First-principles data

[r²SCAN] polar orthorhombic HfO2 (Pca21), oxygen interstitial (O_i): metastable E(0/+1) - E_VBM = 0.15 eV, metastable E(-1/0) - E_VBM = 1.88 eV, metastable E(-2/-1) - E_VBM = 1.16 eV
[r²SCAN] monoclinic ZrO2 (P21/c), chlorine-for-oxygen substitution (Cl_O) (remark: the host may rearrange around Cl_O(+3)): metastable E(+2/+3) - E_VBM = -0.15 eV